Calculated properties

DFT-PBEsol gives Sc3CoC4 (space group Immm) (ε_biax = +1.5% in the (001) plane) a first-shell Co bond distance (max.) of 2.042 Å and an out-of-plane strain ε⊥ for the (001) orientation of -0.831 %.